DFT results

According to DFT-r2SCAN, an ordered alloy formed by replacing 1 out of every 8 Al atoms with B in AlN (aluminum nitride) (P63mc) (wurtzite-type, uncharged Al7BN8 cell in space group P3m1, [0001] tensile loading with all other stresses relaxed to zero) (remark: past the peak, where the crystal may have given way) has a volumetric strain at a tensile strain of 9.1% of 6.1 %.
At the DFT-r2SCAN level, hexagonal GaN (gallium nitride) (P63mc) (hexagonal wurtzite, tensile loading parallel to [10-11], cell otherwise free to deform) shows a volumetric strain at a tensile strain of 15% of 7.4 %, a volumetric strain at a tensile strain of 17.5% of 8.7 % and a volumetric strain at a tensile strain of 18.8% of 9.5 %.
At the DFT-r2SCAN level, rhombohedral Al2O3 (aluminum oxide) (R-3c) (corundum lattice, compressive loading in the [0001] direction, remaining stresses relaxed to zero) shows a dilatation ΔV/V_0 at an applied compressive strain of 0.8% of -0.5 %, a dilatation ΔV/V_0 at an applied compressive strain of 2% of -1.2 %, a dilatation ΔV/V_0 at an applied compressive strain of 4% of -2.4 %, a dilatation ΔV/V_0 at an applied compressive strain of 6% of -3.6 %, a dilatation ΔV/V_0 at an applied compressive strain of 8% of -4.7 % and a dilatation ΔV/V_0 at an applied compressive strain of 10% of -5.8 %.
According to DFT-r2SCAN, hexagonal SiC (silicon carbide) (P63mc) (4H phase, strain applied normal to the (10-10) plane with in-plane lattice vectors fixed) has a volumetric strain at a tensile strain of 1.2% of 1.2 %, a volumetric strain at a tensile strain of 3% of 3.0 %, a volumetric strain at a tensile strain of 6% of 6.0 %, a volumetric strain at a tensile strain of 9% of 9.0 %, a volumetric strain at a tensile strain of 12% of 12.0 % and a volumetric strain at a tensile strain of 15% of 15.0 %.